First-principles data

cubic RuAl in Pm-3m, #221, In impurity, chemical potentials bounded by the elemental phases or spontaneous vacancy formation, competing compounds not considered / optB86b-vdW on r2SCAN geometries (remark: the same calculation in r2SCAN missed its lab check; this route is in doubt) / Q (V_Ru mechanism, equilibrium, Ru-rich, from the most stable site): 4.19 eV / equilibrium activation energy for diffusion by the Al vacancy mechanism, relative to its most stable site (Ru-rich limit): 5.27 eV / equilibrium activation energy for diffusion by the Ru vacancy mechanism, relative to its most stable site (Al-rich limit): 2.57 eV / Q (V_Al mechanism, equilibrium, Al-rich, from the most stable site): 8.68 eV
M-phase (P21/c) Hf0.5Zr0.5O2 (001) film with 6 layers of metal ions and vacuum on both sides, Hf and Zr planes in alternation, 2×1 cell, bare slab, 1 Zn substituted for Hf and 1 O vacancy per 53 Å² cell, dopants at mid-thickness / one-shot HSE06 on r2SCAN+rVV10 orbitals and geometries (remark: not checked against measurements; the k-mesh can miss a band edge) / ionisation energy at the face with the higher vacuum level before doping: 8.85 eV / IE at the face with the lower vacuum level in the undoped film: 8.11 eV / electron affinity at the face with the higher vacuum level before doping: 3.57 eV / electron affinity at the face with the lower pre-doping vacuum level: 2.83 eV / calculated electronic band gap (counting any surface states): 5.28 eV
MoSi2, step running along the [1-10] direction on the (110) facet, C11b structure, unreconstructed, one-layer-high step edge / r2SCAN+rVV10 on rescaled PBEsol geometries (remark: not checked against measurements; not converged with the slab's thickness or the k-mesh; fitted to a few narrow terraces) / step interaction parameter A (E_int/L = A/w² for step length L and terrace width w): -847 meV Å
O₂Si≡Si• centre near the SiO2/Si(110) interface, 1.4 Å into the amorphous SiO2 from interface 1, total charge 0, reaction: Si-H + NH3 → Si-NH2 + H2 / DFT-r2SCAN (remark: one path at one site in one model; an end point may not be fully relaxed; more than one step, with one saddle converged; not checked against measurements) / transition state (TS) energy with the non-interacting neutral passivated defect and NH3 gas molecule as the reference: 1.69 eV
non-crystalline In–Ga–Zn oxide with [In]:[Ga]:[Zn] = 3:1:1, Zn atom (bonded to 4 O; 3.23 Å from the defect) at interstitial H (charge +1; as a hydroxyl; nearest metals In at 2.6 Å, In at 2.6 Å, In at 2.6 Å, Ga at 2.7 Å and In at 2.8 Å) / HSE06 on r2SCAN geometries (remark: such values missed their lab check; a learned potential made the glass; includes a lasting rearrangement of the glass) / QCC C_Q for Zn-67: 9.8 MHz
wurtzite GaN, defect pair of a substitutional beryllium impurity at the gallium site and a substitutional calcium impurity at the gallium site (Be_{Ga}–Ca_{Ga}), charge -1, spin 1/2, about C1 symmetry, nucleus: Ca with 4 N at 2.20 to 2.25 Å, part of the defect, 2.25 Å from the atom with the most spin / r2SCAN on HSE06 geometries / ⁴³Ca quadrupolar coupling constant C_Q: -2.16 MHz / spin density integrated over the atom's Voronoi cell: 0.045 electrons
adsorbate-free Rh(111), P atom (bonded to 3 Cl, and to Rh of the surface) of intact adsorbed PCl3, 1.01 nm⁻² coverage / r2SCAN ΔSCF on r2SCAN+rVV10 geometries (remark: not checked against measurements; at best metastable, as a reacted form is lower) / P 2p3/2 BE shift from P with 3 bonded Cl neighbors in PCl3 vapor (WF of the adsorbate-free surface added): -2.74 eV / P 2p3/2 binding-energy shift excluding final-state relaxation, with the pre-adsorption surface work function added (reference: P bonded to 3 Cl in gas-phase PCl3): 0.86 eV / final-state (FS) term of the P 2p3/2 CLS (ref. P bound to 3 Cl in PCl3 gas, adsorbate-free surface WF added): -3.60 eV
ZrC in Fm-3m, in tension along [100], other stresses relaxed / DFT-r2SCAN / minimum eigenvalue of the acoustic tensor at 5% tensile strain: 132.9 GPa / minimum eigenvalue of the acoustic tensor at 7.5% tensile strain: 109.7 GPa
SiI3OCH(CH3)2* fragmentation step giving CH3CH(CH3)O* + SiI3* on a Ti5Si3(0001) slab with an Si/Ti mixed termination / harmonic transition-state theory on rev-vdW-DF2 (remark: this method missed its lab check on barriers; the program warned about an electronic state; an adsorbate has partly split; it probably has a faster way to split; further bonds break past the saddle) / log10 k_fwd (s⁻¹) at 200 °C: 7.7 / log10 k_fwd (s⁻¹) at 300 °C: 8.6 / log10 k_fwd (s⁻¹) at 400 °C: 9.3
amorphous In-Ga mixed oxide with a molar In-to-Ga ratio of 3:1, O atom (bonded to 2 In and 1 Ga; 3.69 Å from the defect) at an O vacancy holding one H (charge -1; as H on metal; the missing O was bonded to 2 In and 2 Ga; nearest metals Ga at 1.8 Å, In at 2.3 Å, In at 2.6 Å, Ga at 3.4 Å and Ga at 3.5 Å) / DFT-r2SCAN (remark: such values missed their lab check; a learned potential made the glass; the structure isn't a minimum in HSE06; it may ionize in a larger cell; metals trap two of the electrons, and in HSE06 such forms are almost never as stable as charge +1; includes a lasting rearrangement of the glass) / ¹⁷O quadrupole coupling constant (C_Q): 5.46 MHz / asymmetry parameter η of the electric field gradient tensor: 0.18
adsorbed Ni monomer on compressively strained Au(111) (3%, biaxial) / transition-state theory on PBEsol (remark: not checked against measurements; the adatom is metastable, as it's lower once it enters or rearranges the surface; the prefactor is assumed, and may be tenfold off; only a scale, as the barrier is under 3 kT) / jump rate per path along the easiest diffusion direction at 250 °C: 1.2e+12 s⁻¹ / jump rate per path along the easiest diffusion direction at 400 °C: 2.5e+12 s⁻¹
amorphous In-Ga-Zn oxide (In:Ga:Zn = 4:1:1), In atom (with a share of the trapped electrons; neighbours O at 2.11, 2.16, 2.36, 2.38 and 2.50 Å; nearest metal In at 2.90 Å; 2.1 Å from the defect) at an O vacancy (charge 0; the missing O was bonded to 3 In; nearest metals In at 1.7 Å, In at 2.1 Å, In at 2.5 Å, In at 3.1 Å and In at 3.1 Å) / DFT-r2SCAN (remark: not checked against measurements; a learned potential made the glass; it may ionize in a larger cell; with the core hole its sign may differ) / In 1s binding energy shift without final-state effects, relative to the In average in the defect-free film: 0.49 eV / initial-state contribution to the In 1s binding energy shift, referenced to the same atom with no defect present: 0.43 eV
zincblende ZnSe in F-43m, #216, defect pair of a hydrogen interstitial and a hydrogen interstitial (H_{i}–H_{i}), charge 0, D2d symmetry, local vibrational mode: the 2nd highest of 3, mainly a rattling of the whole H2 molecule, 2-fold degenerate / RPBE at r2SCAN's lattice / harmonic mode frequency ω (64-site supercell, Brillouin zone sampled at one point): 666 1/cm
amorphous In-Ga mixed oxide with a molar In-to-Ga ratio of 2:1, O atom (neighbours Ga at 1.87 Å (which has 5 O), In at 2.17 Å (6 O), In at 2.28 Å (6 O), In at 2.41 Å (6 O)), defect-free, melt-quenched sample 8, broadened by 1 eV, energy scale aligned to the experimental peak of ZnO / r2SCAN with a full core hole (remark: not checked against measurements; a learned potential made the glass) / oxygen K-edge photoabsorption cross section at peak 1 of 2: 1.61 Mb / cross section at the 2nd of 2 maxima in the O K-edge NEXAFS: 0.70 Mb
hexagonal NbSi2 in P6222, #180, substitutional copper impurity at the silicon site (Cu_{Si}) / RPBE on r2SCAN geometries (remark: not checked against measurements) / dissolution energy of Cu with elemental bulk Cu and Si as reference states: 1.08 eV
aqueous oxidation of the Si-Sb bond of SiF3-SbH2 (a cluster model of antimony-doped silicon) by peracetic acid, stepwise oxidation mechanism, 3 additional explicit waters, etchant concentration 1 mol/L / LC-ωPBE-D3(BJ)/SMD//B3LYP-D4 (remark: this method missed its lab check; the change with temperature is unreliable) / lg(k/s⁻¹) per bond from Eyring theory at 80 °C and c(etchant) = 1 mol/L: 2.2
hexagonal VN in P-6m2, #187, vacancy-mediated gallium diffusion, V-site substitutional–vacancy pair, vacancy also on the V site / DFT-r2SCAN (remark: a structure wasn't relaxed in its final electronic state) / Bader charge of Ga in the lowest-energy configuration: 1.54 e / μ(Ga) in the lowest-energy state: 0.02 Bohr magnetons / relaxation volume Ω_rel of the lowest-energy state: 0.6 Å^3 / nearest gallium-nitrogen separation in the lowest-energy state: 2.06 Å / nearest gallium-vanadium separation in the lowest-energy state: 2.61 Å
Si on Ga's site near the interface of Si3N4 on the polar faces of Al0.25Ga0.75N, 1.5 Å into the Al0.25Ga0.75N from interface 2, the N face, (000-1), of Al0.25Ga0.75N against Si3N4, at a site bonded to 4 N / DFT-HSE06 (remark: one site in one model; shallow levels aren't counted) / stable charge state q for E_F anywhere in the Al0.25Ga0.75N band gap: 1 e
hydroxylated (-111) surface of monoclinic HfO2 with 2.3 terminal and 2.3 bridging OH groups per nm², surface O atom (bonded to H and Hf, and to Al of the adsorbate; 0.1 Å above the adsorbate-free surface's top heavy atom) beside the adsorbed product of the step O-AlMe(OiPr)* + H2O → O-Al(OH)(OiPr)* + CH4 (earlier: AlMe2(OiPr) monomer binds at O-H and loses Me as CH4), 0.76 nm⁻² coverage / PBEsol ΔSCF on r2SCAN+rVV10 geometries (remark: its lab check passed, but had no case like this; the product may have lower forms) / O 1s core-level binding energy (CLBE, from the surface's pre-adsorption vacuum level, aligned to one measured peak): 537.58 eV / binding energy offset of the oxygen 1s photoemission peak from the substrate's own peak: 2.24 eV
clean (100) surface of tungsten, one impact of a neutral 8 eV He atom, incidence along the surface normal, lateral distance 1.87 Å to an W atom at the top and 0.60 Å to an W atom 1.5 Å below the top, slab temperature 0 K / r2SCAN molecular dynamics (remark: one trajectory, not a mean) / final E_k(remaining atoms) at t = 123 fs: 0.40 eV / change in potential energy ΔU at the end of the trajectory, t = 123 fs: 0.26 eV / dissipated energy E_diss from damping that mimics the surrounding solid (end of run, 123 fs): 0.04 eV
gaseous HfCpBr2, name: dibromo(cyclopentadienyl)hafnium / binary-encounter-Bethe (BEB) theory on G0W0 levels//ωB97X-D3(BJ) (remark: not checked against measurements) / rate coefficient for ionization by electron impact (Maxwell–Boltzmann distribution, k_BT_e = 2 eV): 1.4e-15 m³/s / rate coefficient for ionization by electron impact (Maxwell–Boltzmann distribution, k_BT_e = 3 eV): 8.6e-15 m³/s / rate coefficient for ionization by electron impact (Maxwell–Boltzmann distribution, k_BT_e = 5 eV): 4.6e-14 m³/s / rate coefficient for ionization by electron impact (Maxwell–Boltzmann distribution, k_BT_e = 10 eV): 2.1e-13 m³/s
α-quartz SiO2, defect pair of a substitutional nitrogen impurity at the oxygen site and a hydrogen interstitial (N_{O}–H_{i}), total spin moment of 1 μB in the -1 charge state and 0 μB in the -2 charge state, with a metastable structure in the -2 charge state / DFT-HSE06 (remark: one charge is never the lowest (negative U); the pair isn't bound at some charges; the carrier changes its orbital on the way; one vibration describes it poorly; such barriers missed their lab check, and real ones can be far lower) / ΔE_b for electron capture, q = -1 (classical, from potential energy curves along the configuration coordinate): 0.64 eV
unpassivated germanium (100) in the p(2×2) tilted-dimer structure, surface Ge atom (bonded to 2 Ge, and to O of the adsorbate; 0.8 Å below the adsorbate-free surface's top heavy atom) beside adsorbed atomic O, 0.78 nm⁻² coverage / r2SCAN+rVV10 (remark: a bond of the surface opens) / minimum bond distance r_min(Ge–Ge): 2.43 Å / Ge-Ge bond length (max): 2.44 Å / Ge–O(ads) bond length: 1.74 Å
first transition state in the aqueous cleavage of the Si-O bond of Si(OSiH3)2(OH)-OH (a cluster model of SiO2) by HO2⁻ (keeping its O-O bond), 3 further explicit waters, etchant at 1 mol/L, associative path; at this point: Si-O forms / ωB97M-V/SMD//B3LYP-D4 / WBI(Si–O_leaving): 0.78 / partial charge on the central Si from IAO population analysis: 1.89 e / intrinsic atomic orbital (IAO) charge of the departing oxygen: -0.92 e / Si-O Wiberg bond order (forming bond): 0.16
cubic Y2O3, substitutional cobalt impurity at the yttrium site (Co_{Y}), ground-state configuration in each charge state / DD-r2SCAN (remark: not checked against measurements) / relaxation volume ΔV_rel of the 0 charge state: -13.0 Å^3
non-crystalline In–Ga–Zn oxide with [In]:[Ga]:[Zn] = 3:2:1, O atom (bonded to 1 In, 1 Ga and 2 Zn at 1.90 to 2.11 Å), defect-free, melt-quenched sample 6 / HSE06 on r2SCAN geometries (remark: such values missed their lab check; a learned potential made the glass) / ¹⁷O quadrupole coupling constant (C_Q): 2.70 MHz
intermediate of the gas-phase ligand exchange Al(CH3)2Cl + Al(N(CH3)2)3 → Al(N(CH3)2)(CH3)Cl + Al(N(CH3)2)2(CH3), S = 0, new bonds formed and old bonds not yet broken / PBE0-D3(BJ)//ωB97X-D3(BJ) (remark: not checked against measurements) / enthalpy relative to the separated reactants at 298 K: -152.5 kJ/mol
Pca2₁ ZrO2 with Ca on 6.25% and Nb on 12.5% of the cation sites, relaxed lattice parameters and positions (zero stress), one Zr26Nb4Ca2O64 SQS, no configurational averaging / DFT-HSE06 / tr(ε^S)/3 (static, relative): 28.4 / static relative permittivity ε_r along the long axis a at constant strain: 22.5 / strain-clamped static dielectric constant ε_bb: 32.7 / static dielectric constant along the polar c axis at fixed strain: 30.2
diamond cubic Si in Fd-3m, Zn on Si's site next to interstitial Ni, charge 0, spin 1, about C3v symmetry, nucleus: Ni with 1 Zn at 2.30 Å and 6 Si at 2.48 to 2.59 Å, part of the defect and with the most spin / r2SCAN on HSE06 geometries (remark: transition-metal guests' couplings missed their lab check; the ground state is unsure; the orbital term is left out, and may be large) / dipolar hyperfine parameter T for ⁶¹Ni (A_∥ = A_iso + 2T): -6.35 MHz
bare Mo(110), one impact of a neutral 35 eV Ar atom, incident along the normal, aimed at a point 0.1 Å from the highest Mo atom, on a line that passes 0.10 Å from Mo at the top and 1.47 Å from Mo 2.1 Å below the top, slab at 0 K / r2SCAN molecular dynamics (remark: one trajectory, not a mean) / KE of reflected Ar: 8.59 eV / ratio of outgoing to incoming kinetic energy for scattered argon: 24.5 % / angle between the outgoing direction of the reflected Ar and the surface normal: 12 ° / scattering angle θ of reflected argon (from the direction of incidence): 168 °
two-HF cleavage of the Si-O bond of the BSG cluster Si(OH)3-OB(OH)2, aqueous phase, microsolvated by 3 additional H2O, c(preassociated etchant) = 1 mol/L, associative path / B3LYP-D4/C-PCM (remark: this method missed its lab check) / free-energy increase ΔG at 25 °C between the two states identified by ωB97M-V as setting the barrier: 55.1 kJ/mol
cubic diamond (C), defect pair of a substitutional beryllium dopant and a substitutional nitrogen dopant (Be_{C}–N_{C}), ground-state configuration in each charge state / DFT-HSE06 / E_f(strained) − E_f(unstrained) for q = +1 at E_F = E_VBM, hydrostatic ΔV/V_0 = -1.5%: 154 meV / E_f(strained) − E_f(unstrained) for q = +1 at E_F = E_VBM, hydrostatic ΔV/V_0 = +1.5%: -155 meV / ΔE_form (-1% strain, uniaxial stress ∥ [110], q = +1, E_F at VBM, most stable orientation): 106 meV / ΔE_form (+1% strain, uniaxial stress ∥ [110], q = +1, E_F at VBM, most stable orientation): -57 meV